Calculated properties

Crystal; Space group; System; Theory; Remark; Result
gaseous MgCp(vinyl); -; name: (cyclopentadienyl)(vinyl)magnesium; binary-encounter-Bethe (BEB) theory on G0W0 levels//ωB97X-D3(BJ); not checked against measurements; "Maxwell-averaged electron ionisation rate coefficient ⟨σv⟩ at Te = 2 eV 9e-16 m³/s; Maxwell-averaged electron ionisation rate coefficient ⟨σv⟩ at Te = 3 eV 6.1e-15 m³/s; Maxwell-averaged electron ionisation rate coefficient ⟨σv⟩ at Te = 5 eV 3.4e-14 m³/s; Maxwell-averaged electron ionisation rate coefficient ⟨σv⟩ at Te = 10 eV 1.6e-13 m³/s"
GaN; -; Al_Ga-Si_Ga associate, charge +1, Cs symmetry, local vibrational mode: the 9th highest of 9 found about its light atoms, in a phonon gap; r²SCAN; further local modes may be missing; "mode kinetic energy fraction on N at 1.78 Å from the defect Si atom (3rd highest value among 3 such neighbors) 0.02; tilt of the defect Al atom's oscillation direction away from the c-axis 70 deg"
single Ne atom on a freestanding 1H-WSe2 monolayer with one Se vacancy in the top surface; -; -; rev-vdW-DF2 on r2SCAN+rVV10 geometries; r2SCAN+rVV10 missed its lab check on the few such cases measured; E_ads in the upper-side physisorption well (negative = bound) -0.061 eV
GaP (110) surface, otherwise clean; -; "reaction In(CH3)2* → InCH3* + CH3* (decomposition of an adsorbed fragment; the group's CH3 moves to a surface Ga atom that is three or more bonds from its site, and its In atom bonds to a surface Ga atom that is three or more bonds from its site) at two bonded surface atoms (Ga-CH3 and P-In(CH3)2), 1.25 nm² supercell"; rev-vdW-DF2//r2SCAN+rVV10; not checked against measurements; "reaction energy (negative = exothermic) 0.21 eV; best-site reaction energy to the product, among the sites sampled -0.74 eV"
Ge; Fd-3m, cubic; As_Ge at the perfect screw dislocation, Burgers vector 1/2⟨110⟩, line along ⟨110⟩, core structure: glide set, reconstructed with a double period, one defect per 16.1 Å of line; HSE06 on r2SCAN geometries; "not checked against measurements; an electronic state is unsure"; "stable q (core site, EF 48% of the way from VBM to CBM) 0.00 e; lowest-formation-energy charge state in the bulk crystal, EF − EV = 48% of Eg 1 e; charge transition level ε(+1/0) at the dislocation core, relative to the bulk VBM 0.33 eV"
one Zr adatom on a θ-TaN(0001) slab whose next N layer is wholly NH; -; -; r2SCAN+rVV10; "this method missed its lab check on barriers; it has partly or wholly broken a bond of the surface; the program warned about an electronic state; the slab's magnetism may be an artefact; an idealized termination"; adatom migration barrier for hopping in the most favourable direction 1.556 eV
a-InGaZnO (In:Ga:Zn = 2:1:3); -; "In atom (neighbours O at 2.07, 2.14, 2.14, 2.20, 2.23 and 2.62 Å; nearest metal Zn at 2.86 Å; 2.53 Å from the defect) at interstitial H (charge +1; as a hydroxyl; nearest metals Zn at 2.4 Å, In at 2.5 Å, Zn at 2.7 Å, In at 2.7 Å and Ga at 3.0 Å)"; LAK ΔSCF on r2SCAN geometries; "not checked against measurements; a learned potential made the glass; includes a lasting rearrangement of the glass; without the cell's charged background, about 0.2 eV higher per unit of positive charge"; In 3d binding energy relative to the average for indium in the defect-free film 0.25 eV
O diffusion along the Σ7 (111) twist grain boundary in fcc Cu; -; -; r²SCAN; this method missed its lab check; solute segregation energy from the preferred site in bulk copper (negative for binding) -0.78 eV
dissociation step *CH3CH2CCHCCHCH → *CHCHCCHC + *C2H5 on the (110) facet of CoSi2 terminated by both Co and Si; -; -; RPBE//rev-vdW-DF2; -; activation energy (Ea) relative to the adsorbed reactant state 1.51 eV
rutile SnO2; P42/mnm, tetragonal; Ga_Sn-Zn_Sn associate, charge -2, spin 1/2, about Cs symmetry, nucleus: Sn with 6 O at 2.05 to 2.09 Å, 3.63 Å from the atom with the most spin; DD-PBE0 on HSE06 geometries; the isotropic part lacks core polarization; "Fermi contact term of the ¹¹⁹Sn hyperfine interaction 12.4 MHz; anisotropic ¹¹⁹Sn hyperfine coupling constant b (A∥ = a + 2b) -0.47 MHz"
SiO2 on (001)-oriented Si with 1.5% compressive biaxial strain applied; -; "Si atom (bonded to 3 O at 1.61 to 1.64 Å and 1 Si at 2.39 Å; 1.2 Å from the defect's centre; 3.3 Å into the amorphous SiO2 from the interface) at an O vacancy (charge 0; 2.7 Å into the amorphous SiO2 from the interface) in a stack"; HSE06 ΔSCF; "atoms' shifts narrowly missed their lab check; one small model of the interface; the frozen core made Si's shifts 12% too large in test molecules; includes this model's interface dipole"; Si 2p binding energy shift with respect to the average in the interior of defect-free silicon 3.14 eV
a single Pt adatom on Ru(0001) under 1.5% of biaxial compression; -; -; r2SCAN+rVV10; -; "nearest-neighbour distance to Ru at the preferred adsorption site 2.53 Å; had at the global-minimum site (zero at the clean surface's outermost atom) 1.99 Å; Bader charge at the lowest-energy site -0.38 e; absolute Hirshfeld spin moment of the adatom at its most stable site 0.00 Bohr magnetons; E_hcp − E_fcc -0.150 eV"
Si dangling bond (backed by three C) with P in place of the Si near the interface of nitrided SiO2 on the polar faces of 4H-SiC; -; 0.7 Å from interface 1 into the 4H-SiC, Si-face (0001) 4H-SiC in contact with nitrided SiO2; HISS; "one site in one model; not checked against measurements"; passivation reaction energy (negative if exothermic) exchanging atoms with black P and Si (Fermi level at mid-gap of 4H-SiC) -0.20 eV
amorphous indium gallium oxide with an atomic In:Ga ratio of 2:1; -; "In atom (with a share of the trapped electrons; neighbours O at 2.21, 2.25, 2.31, 2.35 and 2.40 Å; nearest metal In at 2.84 Å; 5.91 Å from the defect) at interstitial H (charge -1; as a hydroxyl; nearest metals In at 2.5 Å, In at 2.6 Å, In at 2.7 Å, Ga at 2.8 Å and Ga at 3.1 Å)"; HSE06 on r2SCAN geometries; "such values missed their lab check, which had only other elements; a learned potential made the glass; metals trap two of the electrons, and in HSE06 such forms are almost never as stable as charge +1; includes a lasting rearrangement of the glass"; "C_Q(¹¹⁵In) -248 MHz; ηQ 0.17"
first transition state in the aqueous cleavage of the Si-H bond of SiH(SiH3)F-H (a cluster model of silicon) by HF; -; "3 further explicit waters, etchant at 1 mol/L, associative path; at this point: Si-F forms and H transfer"; ωB97M-V/SMD//B3LYP-D4; -; "Wiberg bond index of the Si–H bond to the leaving group 0.92; intrinsic atomic orbital partial charge on the central silicon atom 0.91 e; intrinsic atomic orbital (IAO) charge of the departing hydrogen -0.17 e; Wiberg index of the developing Si···F bond 0.13"
the product complex of the gas-phase reaction Hf(CH3)2Cp2 + Si(NH2)4 → Hf(CH3)2(NH2)Cp + Si(NH2)3(cyclo[CHCHCHCHCH]); -; "singlet; second reactant: a molecular model of an amino group; surface modeled: silicon nitride"; ωB97M-V//ωB97X-D3(BJ); not checked against measurements; enthalpy relative to the separated reactants at 298 K 95.7 kJ mol⁻¹